formula; space group; system; functional; result
AlSe; P63/mmc; -; DD-r2SCANH with spin-orbit coupling; excess of the least direct gap over the band gap by DD-r2SCANH 1.28 eV
FeRh4Ga3; P4/mmm; -; r2SCAN; "width of the hyperbolic range of photon energy 0.00 eV; chroma C* 2; lightness L* 76.6; redness a* 2; yellowness b* 1; least plasma energy over polarisations 1.95 eV"
Mg2In7 (11-3) surface; C2/m; -; r2SCAN; surface energy 0.38 J/m²
CuGeAsTe; I212121; temperature: 300; HSE06; lattice thermal conductivity along c at 300 K by the Boltzmann equation in HSE06 7.00 W/(m K)